Calculated properties

Formula	Symmetry	Case	Method	Remark	Result
alpha-quartz SiO2	P3221	complex formed by F at an interstitial site and a P-for-Si substitution, charge +1, C1 symmetry, local vibrational mode: the only one, mainly a stretch of O-P	r²SCAN	may lie within the host's longitudinal optical band	fraction of the mode's kinetic energy on one O atom 1.51 Å from the defect P atom 0.46; kinetic energy distribution (KED) fraction for the P atom in the defect 0.15; kinetic energy distribution (KED) fraction for one oxygen atom in the vicinity of the defect 0.08
diamond cubic Si	Fd-3m	complex formed by F at an interstitial site and a Pt substitutional, charge -1, C1 but nearly Cs symmetry, local vibrational mode: the only one found about its light atoms, mainly a stretch of Si-F	r²SCAN	further local modes may be missing	kinetic energy distribution (KED) fraction for the F atom in the defect 0.59; kinetic energy distribution (KED) fraction for one silicon atom 1.64 Å from the defect's fluorine 0.41; angle between ⟨111⟩ and the displacement of the defect F atom 15 °